First-principles data

WPt8(001) slab in I4/mmm, 7.8 Å film by DFT-PBEsol => work function 5.55 eV
Ga4Al2P3Sb3 in Pm, Zn substitutional on Ga (next to 1 P and 3 Sb), 1 in 8 by DFT (LDA) (remark: doubtful: it includes the strain energy of another functional's geometry) => substitution energy 0.36 eV
MgHf2Ni2, (100) slab, about 7 Å thick (on the ordered crystal's own axes), with Ti for the outermost Hf by DFT-PBEsol => mean distance to the nearest neighbour 2.483 Å, height between the outermost atoms 5.263 Å, distance from a replaced site to the nearest atom of the rest of the film 2.349 Å
Mn3FeAl4 in P4/mmm, Ni substitutional on Fe, 1 in 4 by DFT-PBEsol => substitution energy -0.77 eV
TaRh3 in P6_3/mmc by MACE-MPA-0 (machine-learned potential) => energy of formation -0.57 eV per atom
RbK2IrH6 in Fm-3m, neutral H vacancy, 30-atom cell, from the pure elements by DFT-HSE06 => defect formation energy 1.54 eV
brannerite-type UTi2O6(110) slab, 3.4 Å film by DFT-HSE06 => calculated band gap 2.16 eV
ordered Mg0.25Zn0.25Hg0.5S0.25Te0.75 in Amm2 by DFT-HSE06 => calculated band gap 0.68 eV
ordered Hf1.5Ti0.5BiP(11-20) slab in P3m1, 7.5 Å film by DFT-PBEsol => work function 4.15 eV
RhCu2Al3 in P4/mmm, Pb substitutional on Al (next to 6 Al, 4 Cu and 4 Rh), 1 in 12 by DFT-PBEsol => density of states within about 0.4 eV of the Fermi level 0.350 states/eV per atom
TiCoAl(100) slab in Cmcm, 7.7 Å film by DFT-PBEsol => surface energy 2.22 J/m²
Sc15Mo3N17F in P1 by PBEsol+DMFT => largest lasting moment of a d shell in the paramagnet 1.019 μB, largest instantaneous moment of a d shell 1.938 μB
SrPd2InSn in P4/nmm by DFT-r2SCAN => energy of formation -0.74 eV per atom
CaPt2Ga2, (100) slab, about 8 Å thick (on the ordered crystal's own axes) by DFT-PBEsol => lattice constant a 4.092 Å, lattice constant b 11.17 Å, mean distance to the nearest neighbour 2.605 Å, height between the outermost atoms 6.209 Å
MgRu2Al3 in P4/mmm, Cu substitutional on Mg, 1 in 9 by r2SCAN+rVV10 (remark: doubtful) => density of states within about 0.4 eV of the Fermi level 0.266 states/eV per atom
Ca3Mg2In2(010) slab in Immm, 10.0 Å film by DFT-HSE06 => work function 3.52 eV
Pd3Ge in I4/mcm, Li substitutional on Pd (13-fold site), 1 in 24 by r2SCAN+D3(BJ)-ATM (remark: doubtful: it includes the strain energy of another functional's geometry) => substitution energy -0.38 eV
Ba2SrFe2PbO9 in P-3m1 by DFT-HSE06 => net moment 0.53 μB per atom
Hg2Zn4SeTe5 in Cm, neutral Te-on-Hg antisite (next to 2 Se and 2 Te), 36-atom cell, from the pure elements by DFT-r2SCAN => defect formation energy 1.72 eV
Ba8AuN2 in P-1, O substituting for N, 1 in 6 by AM05 (remark: doubtful: it includes the strain energy of another functional's geometry) => substitution energy -3.37 eV
ZrF4(001) slab in P2_1/c, 7.7 Å film by DFT-PBEsol => electron affinity 5.13 eV
Fe5Ge3 in P63/mcm, Ni substituting for Fe (8-fold site), 1 in 20 by DFT-PBEsol => substitution energy -0.10 eV
pyrochlore Ca2Ru2O7, Lu substitutional on Ca, 1 in 8 by optB88-vdW => density of states within about 0.4 eV of the Fermi level 0.620 states/eV per atom
ordered Cd0.3Hg0.1Zn0.6S in Pm by SevenNet-l3i5 (machine-learned potential) => energy of formation -0.67 eV per atom
Mn3ReO6(010) slab in P2_1/c, 5.2 Å film by DFT-r2SCAN (remark: not the ground state) => surface energy 0.76 J/m²
Au2Ag(100) slab in Cmcm, 10.2 Å film by PET-OMAD-S (machine-learned potential) => surface energy 1.19 J/m²
ordered SnSe0.25S0.75Te in Cm by HSEsol => density of states within about 0.4 eV of the Fermi level 0.178 states/eV per atom
MgPd4As2 in P1, neutral As vacancy (site 4 of 4), 28-atom cell, from the pure elements by DFT-r2SCAN => defect formation energy 0.82 eV
cotunnite (PbCl2) in Pnma, (110) surface, 3.6 Å film by DFT (LDA) => electron affinity 3.66 eV
FrCuO2(100) slab in Cmcm, 13.7 Å film by DFT-PBEsol => electron affinity 2.98 eV
Ag5Sn in C2/m by mBEEF => density of states within about 0.2 eV of the Fermi level 0.238 states/eV per atom
hexagonal elpasolite Cs2NaGaF6, Rb substitutional on Cs (19-fold site), 1 in 8 by DFT-HSE06 => lattice constant a 6.265 Å, lattice constant c 30.46 Å, mean distance from the doped site to its 19 nearest neighbours 3.420 Å, change in volume per atom -0.874 %